Q: What does SevenNet-0 (machine-learned potential) give for BaSrHf2O6 (P4/mmm) (at 3 GPa)?
A: The mean atomic volume is 14.3 Å3/atom.

Q: What does GGA-PBE give for Sc2Mn2Os3B4 (Pbam)?
A: The largest single-site spin moment (m_max) is 0.460 Bohr magnetons.

Q: What does SevenNet-0 (machine-learned potential) give for the Co-Cu compound CoCu (P-6m2)?
A: The formation enthalpy is 0.14 eV/atom.

Q: What does SevenNet-0 (machine-learned potential) give for the Pt-Au-Sn compound PtAuSn8 (C222)?
A: The mean atomic volume is 25.6 Å3/atom.